DFT results

compound & system & functional & remark & charge state stable throughout the band gap of In$_{0.5}$Ga$_{0.5}$As [e] \\
\hline
O vacancy with 2 N in place of 2 O beside it near the interface of Al2O3 on cation-terminated In0.5Ga0.5As(001) & 0.1 Å into In$_{0.5}$Ga$_{0.5}$As from interface 1 (cation-terminated top (001) face of In$_{0.5}$Ga$_{0.5}$As, in contact with Al$_2$O$_3$) & r2SCAN meta-GGA & one site in one model; shallow levels aren't counted & 0.00 \\